Calculated properties

| compound | symmetry | case | theory | remark | result | experiment |
|---|---|---|---|---|---|---|
| rhombohedral AlIn4As4Sb | No. 160 | - | MGGAC | - | hole effective mass mh* harmonically averaged over directions 0.197 m_0 | - |
| tetragonal ZrAg2MgSe4 | No. 121 | - | MACE-MPA-0 (machine-learned potential) | without LO-TO splitting | highest-frequency Γ mode without LO–TO splitting 234 cm^-1 | - |
| monoclinic Mn5MgSSe5 | No. 8 | - | N12 | not the ground state | formation energy from the elements -0.3 eV/atom | - |
| cubic WV | No. 227 | biaxially strained by +0.75% in the (111) plane | PET-OMat-S (machine-learned potential) | without LO-TO splitting | highest-frequency Γ mode without LO–TO splitting 279 cm^-1 | - |
| rhombohedral In2Pt3S2 | No. 166 | keeping the Rh3In2S2 lattice | r²SCAN | - | phonon-limited basal-plane resistivity at 300 K 65.07 μΩ-cm; c-axis electron-phonon resistivity at 300 K 68.43 μΩ-cm; λ 0.375; electron mean free path λ (300 K) 4.753 nm | - |
| rhombohedral Ga2InBN4 | No. 160 | - | GGA-PBEsol | - | volume per atom 11 Å3/atom | - |
| cubic GaPdYMg | No. 216 | - | PET-MAD-S 1.6 (machine-learned potential) | without LO-TO splitting | highest-frequency Γ mode without LO–TO splitting 225 cm^-1 | - |
| tetragonal AlAg2CaS4 | No. 121 | - | GGA-PBEsol | doubtful: the average over energy may be far from the value at the Fermi level itself, and can even change the other way | density of states N(E) averaged over approximately EF ± 0.2 eV 0.314 states/eV per atom | - |
| orthorhombic TaCs3O2S2 | No. 44 | at 0.5 GPa | WC | - | calculated energy band gap 3.2 eV | - |
| K2CaHfS4 | P2/m | - | r²SCAN | - | volume per atom 25 Å3/atom | - |
| trigonal Cd2BaN2 | No. 164 | - | HSEsol | - | calculated energy band gap 0.8 eV | - |
| hexagonal Al2Hf | No. 191 | keeping the YAl2 lattice | GGA-PBEsol | - | mean nearest-neighbour (NN) spacing 2.784 Å; Hf-site bond length averaged over the 14 nearest neighbours 3.184 Å | - |
| tetragonal Zn2Sc3Sr | No. 123 | - | WC | - | density of states N(E) averaged over approximately EF ± 0.2 eV 1.395 states/eV per atom | - |
| tetragonal Be3Fe | No. 123 | [110] axis strained uniaxially by -1.6% | GGA-PBEsol | not the ground state | density of states N(E) averaged over approximately EF ± 0.4 eV 0.513 states/eV per atom; frequency of the highest optical mode at Γ in the computed cell 627.6 cm^-1; max. atomic spin moment ms 0.950 Bohr magnetons; total energy per atom referenced to zero strain 1.892 meV per atom; σ_uniaxial (tensile > 0) -4.881 GPa | - |
| tetragonal Au2TiCaGe | No. 119 | - | HSE | - | volume per atom 20 Å3/atom | - |
| Hf3SSe5 | P3m1 | - | r2SCAN0 | - | calculated energy band gap 2.1 eV | - |
| tetragonal In2K3Br5 | No. 139 | +1.12% shear deformation between [110] and [001] | GGA-PBEsol | - | lowest zone-center optical phonon frequency (negative if imaginary) 14.71 cm^-1 | - |
| Ti5VNiPd | Pmm2 | +4.5% biaxial strain in the (100) plane | r²SCAN | - | lattice constant a 4.760 Å; cell length b 5.184 Å; c lattice constant 5.110 Å; crystallographic density Dx 5.998 g/cm3; mean nearest-neighbour (NN) spacing 2.516 Å; minimum distance from Ti to its nearest neighbors 2.358 Å | - |
| FeMn3B2 | Fmm2 | - | AM05 | doubtful: it includes the strain energy of another functional's geometry | formation energy from the elements -0.5 eV/atom | - |
| trigonal Mo4WTa | No. 164 | - | PET-OMat-S (machine-learned potential) | - | lowest zone-center optical phonon frequency (negative if imaginary) 145.5 cm^-1 | - |
| rock-salt CaO | Fm-3m | - | GGA-PBEsol | - | polycrystalline longitudinal sound velocity 8.069 km s⁻¹; shear sound speed (polycrystalline) 4.841 km s⁻¹; elastic Debye temperature θD 667.6 K | longitudinal speed of sound 8.211 km/s (rock salt, single crystal, 298 K, Hill average from single-crystal constants, ultrasonic pulse), transverse speed of sound 4.92 km/s (298 K), Debye temperature 674.4 K (rock salt, 298 K, from elastic constants, Hill average, pulse ultrasonics) |
| La4CdNiO4 | Cmmm | - | PET-OMat-S (machine-learned potential) | - | bulk modulus 53 GPa | - |
| SiGe5 | Imm2 | - | SevenNet-0 (machine-learned potential) | - | formation energy from the elements 0.0 eV/atom | - |
| VCuAs | P4/nmm | - | PET-OMat-S (machine-learned potential) | - | volume per atom 15 Å3/atom | - |
| monoclinic In2AgS3I | No. 8 | - | DD-r2SCANH | - | calculated energy band gap 2.3 eV | - |
| hexagonal RuTiGe | No. 187 | - | GGA-PBEsol | - | elastic Debye temperature θD 310.4 K | - |
| tetragonal NbP | No. 109 | - | PET-OMAD-S (machine-learned potential) | - | volume per atom 16 Å3/atom | - |
| rhombohedral ZnMg3STe3 | No. 160 | - | MACE-MPA-0 (machine-learned potential) | - | second-order elastic constant C44 13.60 GPa; isotropic Poisson ratio (VRH) 0.336; polycrystalline longitudinal sound velocity 4.185 km s⁻¹; shear sound speed (polycrystalline) 2.079 km s⁻¹; elastic Debye temperature θD 222.5 K | - |
| cubic CdLa2Si | No. 225 | - | HSE | - | calculated energy band gap 0.0 eV | - |
| trigonal Al3As2Sb | No. 156 | - | PET-MAD-S 1.6 (machine-learned potential) | - | lowest zone-center optical phonon frequency (negative if imaginary) 39.34 cm^-1; average lattice thermal conductivity at 300 K 31.11 W m-1 K-1; κL perpendicular to c at 300 K 37.86 W m-1 K-1; lattice thermal conductivity parallel to c (300 K) 17.59 W m-1 K-1; mean κ_lat of the monoisotopic crystal at T = 300 K 31.41 W m-1 K-1 | - |
| tetragonal Al2NiRh3 | No. 123 | - | DFT-LDA | - | calculated energy band gap 0.0 eV | - |
| rhombohedral Sn3Ge4 | No. 166 | - | BEEF-vdW | - | density of states N(E) averaged over approximately EF ± 0.4 eV 0.074 states/eV per atom | - |